Calculated properties

With rev-vdW-DF2, we obtain for Pt(CH2CHCH2)2 adsorbed on Si-terminated PtSi(011) (axes b < a < c) carrying 2.5 preadsorbed H per nm² (surface cell area 1.58 nm²) a shortest bond from adsorbate Pt to surface Si of 2.37 Å, a shortest bond from adsorbate Pt to surface Pt of 2.93 Å, a shortest bond from adsorbate C to surface Si of 1.91 Å, a longest Pt-C bond length within the adsorbate of 2.35 Å and a longest C-C bond length within the adsorbate of 1.51 Å.